{"compound": "amorphous InGaZnO4 of low density (5.53 g/cm³)", "system": "O vacancy with one H 2.4 Å away (charge 0; as H on metal; the missing O was bonded to 2 In and 1 Zn; the metals nearest to the vacant site are In at 1.9 Å, In at 2.3 Å, Zn at 2.4 Å, In at 3.2 Å and Zn at 3.3 Å)", "method": "HSE06", "remark": "not checked against measurements; a learned potential made the glass", "E_q − ½(E_(q−1) + E_(q+1)) (> 0: charge state q never stable) [eV]": 0.51}
{"compound": "amorphous InGaZnO_x (In/Ga/Zn molar ratio 1/3/6)", "system": "O vacancy with one H 2.8 Å away (charge 0; as H on metal; the missing O was bonded to 2 In, 1 Ga and 1 Zn; the metals nearest to the vacant site are In at 1.2 Å, Zn at 1.9 Å, Ga at 2.5 Å, In at 3.2 Å and Zn at 3.4 Å)", "method": "HSE06", "remark": "not checked against measurements; a learned potential made the glass; it may ionize in a larger cell", "E_q − ½(E_(q−1) + E_(q+1)) (> 0: charge state q never stable) [eV]": 1.35}